Relaxed structures from a DFT study of the aqueous cleavage of the In-P bond of In(OH)2(H2O)-PH2 (a cluster model of InP) by HF2⁻; 3 further explicit waters

They can include metastable forms and fragments. Learned potentials proposed many of the starting structures.

The products' complex (2 F, 13 H, 1 In, 6 O and 1 P atoms, charge -1, singlet), relaxed in B3LYP-D4 in a continuum of water:
23
pbc="F F F"
O 1.143 -1.053 1.304
In 0.618 -0.72 -0.726
O 2.933 0.775 1.816
O -1.6 1.969 -2.115
P -2.862 -1.025 1.91
F 2.077 -2.042 -1.469
F -0.953 -2.118 -0.732
O 0.12 0.07 -2.633
O -0.705 0.946 0.217
O 2.143 1.064 -0.734
H 1.505 -1.947 1.397
H 2.245 0.035 1.739
H -0.944 1.268 -2.435
H -1.203 2.822 -2.345
H -2.156 -2.141 2.426
H -3.743 -1.78 1.096
H 2.545 1.429 2.416
H -0.272 -0.632 -3.173
H 2.561 1.098 0.171
H -1.419 0.533 0.747
H -1.152 1.435 -0.525
H -3.754 -0.904 3.007
H 2.871 0.922 -1.359
